Task: estimate the LDA result for Ti2CN in P4/mmm.
Answer: density of states N(E) averaged over approximately E_F ± 0.2 eV 0.312 states/eV per atom and mean carrier speed at the Fermi energy 5.998 10⁵ m/s